Crystal	System	Method	Remark	Result
fluorine-on-oxygen substitutional defect in InGaZnO4 (amorphous, 3 K/ps cooling)	mean across sites, E_F at CBM, reservoirs ½F2 and ½O2	DD-PBE0	a learned potential made the glass; not checked against measurements; some sites trap no further electrons; some of its traps are shallow in r2SCAN, and may ionise in a larger cell	E_f (q = -1) 0.29 eV
Ru(0001), with a quarter layer of O in hcp hollows (2×2)	inhibitor layer of (dimethylamino)trimethylsilane (bound by SiMe3(NMe2) → SiC3H9* + C2H6N*), 1.76 nm² cell	optB88-vdW//r2SCAN+rVV10	r2SCAN+rVV10 missed its lab check on layers' densities and losses	full-layer coverage, until sites run out or further molecules gain over 0.7 eV less than the first 1.1 molecules per nm²
Si(GeH3)2(OH)-GeH3 (SiGe cluster model) + H2O at TS1 of aqueous Si-Ge bond cleavage	3 further explicit waters, in pure water, associative path; at this point: Si-O forms and H transfer	ωB97M-V/SMD//B3LYP-D4	-	Si-Ge WBO (bond to leaving group) 0.67; IAO partial charge of the central Si 0.87 e; IAO-derived partial atomic charge on the Ge being displaced -0.06 e; WBI of the forming Si–O bond 0.45
O vacancy in amorphous In–Ga–Zn–O with a cation ratio In:Ga:Zn of 1:3:6	mean across sites	r2SCAN	a learned potential made the glass; not checked against measurements; the RPA puts such levels lower in energy; some of its traps are shallow in r2SCAN, and may ionise in a larger cell	E_c − ε(0/2+) -0.14 eV; (+2/0) charge transition level below the conduction band minimum, after any downhill hop in each charge state -0.20 eV; E_c − E_t(+2/0), both charges kept at one site 0.00 eV